DFT results

AgTeSe4 (P2/c) / r2SCAN+rVV10 (remark: metallic, and in good metals electrons carry most of the heat) / K/G: 6.94 / longitudinal sound velocity: 2.86 km/s / sound velocity v_T (shear mode): 1.00 km/s / mean acoustic wave velocity: 1.13 km/s / Debye temperature T_D: 112 K / lower limit of lattice thermal conductivity: 0.30 W/m-K
CsRb3K4I8 (R-3m) / r2SCAN+rVV10 / n(I 5p) per atom summed over filled states: 5.7 / barycentre of the filled part of the I 5p band referenced to the valence band edge E_v: -0.51 eV
Mg12Pd5Ga2 (C2/m) / r2SCAN / calculated bandgap: 0.00 eV
Th2Al7 (Pbam) / r2SCAN / V_zz(Th): 6.06 ×10²¹ V/m² / EFG asymmetry parameter η at the Th site: 0.45 / Th quadrupolar coupling constant C_Q (absolute value): 455 MHz / highest ν_NQR(Th): 132 MHz